Computed values

hybrid DFT (HSE06) predicts that the manganese-scandium pair (MnGa–ScGa) in hexagonal gallium nitride (charge +2, spin 1, about Cs symmetry, nucleus: Mn with 4 N at 1.78 to 1.81 Å, part of the defect and with the most spin) has an integrated spin magnetization in the atom's Voronoi volume of 2.194 electrons, a site-projected net spin of s character (PAW sphere) of 0.016 electrons, a PAW-sphere p spin population of the atom of -0.009 electrons and a d-projected spin magnetization within the atom's PAW sphere of 2.161 electrons.

hybrid DFT (HSE06) gives the beryllium-silicon pair (BeB–SiB) in hexagonal boron nitride (at the measured lattice, charge +1, spin 1/2, about C1 symmetry, nucleus: B with 3 N at 1.43 to 1.45 Å, 1.45 Å from the atom with the most spin) (remark: in a test radical the isotropic part was over 25% off the all-electron value) an isotropic component of the boron-11 hyperfine interaction of -19.6 MHz and a dipolar hyperfine coupling T of ¹¹B (A∥ = a_iso + 2T) of 3.15 MHz.

CCSD(T)//ωB97X-D3(BJ) predicts that the gas-phase protolysis Ga(CH3)2I + HI → Ga(CH3)I2 + CH4 has an enthalpy of reaction at 298 K of -134.9 kJ/mol.

r2SCAN+rVV10 gives a single cobalt adatom on copper (100) subjected to 3% in-plane biaxial compression an energy change when the adatom swaps with a surface atom of -0.185 eV.

TASK gives an O vacancy near the interface of SiO2 on Si3N4 (model 2) (within a-SiO2, 1.3 Å beyond interface 1, first shell of 2 Si) (remark: one site in one model; shallow levels aren't counted; includes a wider rearrangement of the stack) an equilibrium trap charge state with EF at Ev of a-Si3N4 of 0.00 e and a stable defect charge for the Fermi level at the bottom of the conduction band of amorphous Si3N4 of -2 e.

RPBE//rev-vdW-DF2 predicts that the reaction IrCp(CO)2* → Ir(CO)2* + (Cp)* on Ir(111) precovered with 5.6 CO per nm² (in-plane cell area 1.61 nm²) (remark: an adsorbate's ring lies on the surface, and has nearly left its metal; the reactant is unbound in this method, so this means little) has an intrinsic activation energy of the surface step, from the adsorbed reactant of 0.61 eV.

PBEsol ΔSCF on r2SCAN+rVV10 geometries gives a surface O atom (bonded to H and 2 Hf; 0.1 Å above the adsorbate-free surface's top heavy atom) beside reacted tBuOH (split into C4H9O (on Hf) and H (on O)) on bare monoclinic-phase HfO2 (-111) substrate (adsorbed at an areal density of 0.76/nm²) (remark: its lab check passed, but had no case like this; other products may be lower) an O 1s core ionization energy (relative to the vacuum level of the surface with no adsorbate, calibrated using one experimental peak) of 537.06 eV and an O 1s binding energy shift relative to the substrate peak of 1.41 eV.

PBEsol on HSE06 geometries predicts that the sulfur-vacancy pair (SN–VAl) in wurtzite aluminum nitride (charge -1, spin 1/2, about C1 symmetry, nucleus: Al with 4 N at 1.87 to 1.90 Å, 1.87 Å from the atom with the most spin) has an e²qQ/h of ²⁷Al of 3.81 MHz and an integrated spin magnetization in the atom's Voronoi volume of 0.002 electrons.